DFT results

* Sc$_{6}$S$_{2}$Se$_{2}$Te$_{5}$ [C2/m]: r2SCAN+D3(BJ) V/N 27 A^3/atom
* wurtzite cadmium telluride: r²SCAN effective mass of electrons 0.09 mₑ [experiment: CdTe (zincblende, F-43m): electron mass = 0.096 m_e (298 K)]
* ScNbMnFe [P42/mmc], +4.5% biaxial strain in the (001) plane, other dimensions held: LDA (VWN) calculated band gap 0.0 eV
* NbMo$_{2}$SiC$_{4}$ [P3m1], P3m1 chemical order, 10% hetero-pairs: r²SCAN heat of formation 0.2 eV per atom
* ScNbRuIn [P4mm]: r²SCAN calculated band gap 0.0 eV
* InAl$_{5}$P$_{2}$As$_{4}$ [P3m1], ε$_{biax}$ = -0.5% in the (0001) plane: SevenNet-0 (machine-learned potential) V/N 23 A^3/atom
* LaCoSn6 [P4/mmm], at 1.5 GPa: PBEsol density of states within about 0.2 eV of the Fermi energy 0.802 states/eV per atom
* CaB$_{2}$O$_{3}$F$_{2}$ [P31m]: RPA@r2SCAN heat of formation -3.1 eV per atom
* C28H32ZnO9 [C2], on the lattice of C28H32CdO9: HSE06+D3 calculated E$_{g}$^dir 3.780 eV
* CoPtNi$_{2}$ [P4/mmm]: PBEsol+SOC net magnetic moment μ 0.9 Bohr magnetons per atom
* Ru$_{2}$PtNiAl$_{4}$ [P4mm]: r²SCAN V/N 13 A^3/atom
* Ta$_{5}$Ru [Cmmm]: r²SCAN density of states within about 0.2 eV of the Fermi energy 0.779 states/eV per atom
* La6P3As2Bi [C2/m]: HSE06 calculated band gap 0.0 eV
* Pb7SnSe8 [Fm-3m], +1% biaxial strain in the (001) plane, other dimensions held: HSE06 calculated E$_{g}$^dir 0.434 eV, energy relative to the unstrained structure 2.357 meV/atom, average in-plane normal stress (+ tensile, − compressive) 1.299 GPa
* ScZr$_{2}$NbC$_{4}$ [P$\bar{1}$]: HSE06 calculated band gap 0.0 eV
* TaW6Ru [P4/mmm]: PBEsol compression modulus 306 GPa
* SNF$_{3}$ [Pnma], under 6 GPa pressure: DD-PBE0 calculated band gap 9.0 eV
* SrO [Pm-3m], at 10 GPa: r²SCAN effective mass of electrons 0.48 mₑ [experiment: SrO (Fm-3m) at ambient pressure: electron mass = 0.77 m_e (polaron, Hall mobility)]
* ZnFe3S4 [P-43m]: PBEsol (remark: not the ground state; doubtful) Poisson's ratio (Voigt–Reuss–Hill average) 0.368, speed of sound (longitudinal, polycrystalline) 4.772 km/s, polycrystalline transverse sound velocity 2.180 km/s, θ$_{D}$ from elastic constants 297.8 K
* Hf$_{3}$GaC [Pm$\bar{3}$m]: HSE06 V/N 17 A^3/atom
* SnSi6C3Ge4 [R3m]: SOGGA density of states within about 0.4 eV of the Fermi energy 0.110 states/eV per atom
* Al$_{2}$F$_{3}$ [C2/m]: MS2 density of states within about 0.2 eV of the Fermi energy 0.051 states/eV per atom
* SiMnSe4 [C2/m], -0.5% biaxial strain in the (100) plane: HSE06 calculated band gap 0.0 eV
* NbW$_{3}$C$_{4}$ [Fmm2]: PBEsol+DMFT maximum long-time d-shell magnetic moment in the paramagnetic phase 0.043 Bohr magnetons, largest instantaneous d-electron local moment 1.653 Bohr magnetons, mass enhancement m*/m 1.014